Calculated properties

rev-vdW-DF2//r2SCAN+rVV10 predicts that the reaction SnCl4(g) + H* → SnCl3* + HCl(g) (exchange with a surface group; the two bonds swap partners) at a surface Si atom on H-covered Si(001)-2×1 (2.36 nm² cell) (remark: not checked against measurements) has an adsorption energy before reaction (negative if bound) of -0.36 eV.

RPBE//r2SCAN+rVV10 predicts that the reaction O-W(NtBu)2(NMe2)* + H2O → O-W(NtBu)2(OH)* + HNMe2 (co-reactant's ligand exchange; following O-H* + W(NtBu)2(NMe2)2 → O-W(NtBu)2(NMe2)* + HNMe2; the grafted W is bonded to one O of the surface) on hydroxylated (101) surface of α-cristobalite SiO2, 4.9 OH nm⁻², all single silanols (cell cross-section 1.63 nm² parallel to the surface) (remark: not checked against measurements) has an adsorption energy before reaction (negative if bound) of -0.29 eV, an E(separated products) − E(separated reactants) of -0.04 eV, a ΔE_rxn from the separated reactants to the separated products, at the most favourable site found of -0.41 eV, a reaction energy excluding product desorption (separated reactants to adsorbed products) of -0.12 eV and an energy required to desorb the gaseous product of 0.08 eV.